Computed values

crystal  symmetry  case  theory  remark  result
Ti4WCo  No. 65  -  EAM (force field)  without LO-TO splitting  highest Γ-point phonon frequency 293 1/cm
Sr4Au4AsPBi2  No. 156  -  r2SCAN  -  E_form -0.9 eV per atom
WIr2  No. 12  -  LDA  -  calculated band gap 0.0 eV
Pb3SnS4  No. 12  C2/m ordered phase, 46% dissimilar pairs  r2SCAN  -  E_form -0.6 eV per atom
BeK2SiTeSe3  No. 1  -  r2SCAN  doubtful: it includes the strain energy of another functional's geometry  E_form -0.9 eV per atom
W2FeB2  P4/mbm  +1.5% uniaxial strain along [001]  PBEsol  -  DOS within ~0.2 eV of E_F 0.520 states/eV per atom; spin polarization near E_F -44.99 %; max. atomic spin moment m_s 1.498 μB; m_L (most magnetic element) 0.105 μB; ΔE vs. the undeformed cell 2.423 meV atom⁻¹; uniaxial stress (+ tensile, − compressive) 4.756 GPa
SnSi2  No. 191  -  GFN1-xTB (tight binding)  -  relative total energy (Pm phase taken as zero) 122.1 meV atom⁻¹
C23H6F10O2S2  P-1  at 2 GPa  r2SCAN+D3(BJ)  doubtful  orientationally averaged effective hole mass (harmonic average) 2.132 m_e
MgCd5S4Te2  P3m1  -  PBEsol  -  average volume per atom 27 Å³ per atom
HfTaSnTe6  No. 156  +3% [11-20] uniaxial strain, lateral dimensions fixed  LDA  -  DOS within ~0.2 eV of E_F 0.523 states/eV per atom
GdNi5  P6/mmm  -  r2SCAN  -  DOS within ~0.2 eV of E_F 0.742 states/eV per atom; spin polarization near E_F -46.77 %; max. atomic spin moment m_s 6.744 μB
Bi2InS4Cl  No. 12  -  PBEsol  doubtful  orientationally averaged effective hole mass (harmonic average) 0.535 m_e